Calculated properties

tetragonal V3TiO (P4/nmm), compare: mixture by RPBE => V0 (RPBE) 12.33 Å3/atom, energy of formation E_f at the RPBE level -0.941 eV/atom, largest atomic magnetic moment calculated with the RPBE functional 0.00 μB
monoclinic Pt2LaSr7 (C2), compare: mixture by RPBE => V0 (RPBE) 47.09 Å3/atom, energy of formation E_f at the RPBE level -0.448 eV/atom
SnV2C MAX phase, compare: mixture by RPBE => V0 (RPBE) 14.00 Å3/atom, energy of formation E_f at the RPBE level -0.311 eV/atom, largest atomic magnetic moment calculated with the RPBE functional 0.00 μB
hexagonal Zn3AgMg6 (P63mc), compare: mixture by RPBE => V0 (RPBE) 20.65 Å3/atom, energy of formation E_f at the RPBE level -0.085 eV/atom